A Ga atom (bonded to 5 O; 3.03 Å from the defect) at interstitial H (charge -1; as H on metal; nearest metals Ga at 1.5 Å, Zn at 2.0 Å, Ga at 3.0 Å, Ga at 3.3 Å and Ga at 3.3 Å) in amorphous gallium zinc oxide with an atomic Ga:Zn ratio of 5:1 was studied in r2SCAN meta-GGA (remark: not checked against measurements; a learned potential made the glass; usually not the lowest form at this charge; includes a lasting rearrangement of the glass; without the cell's charged background, about 0.2 eV higher per unit of positive charge; with the core hole its sign may differ), where its initial-state ΔBE(Ga 1s) vs. the Ga mean in the defect-free film equals -0.49 eV and its Ga 1s binding energy shift without final-state effects, relative to the same atom in the absence of the defect equals -0.19 eV. Within r2SCAN meta-GGA, a Ga atom (bonded to 4 O; 3.66 Å from the defect) at an O vacancy (charge 0; the missing O was bonded to 2 Ga and 1 Zn; nearest metals Ga at 1.2 Å, Ga at 1.5 Å, Zn at 2.7 Å, Ga at 3.5 Å and Zn at 3.6 Å) in amorphous gallium zinc oxide with an atomic Ga:Zn ratio of 2:1 (remark: not checked against measurements; a learned potential made the glass; includes a lasting rearrangement of the glass; with the core hole its sign may differ) is found to have an initial-state ΔBE(Ga 1s) vs. the Ga mean in the defect-free film of 0.41 eV and a Ga 1s binding energy shift without final-state effects, relative to the same atom in the absence of the defect of 0.26 eV.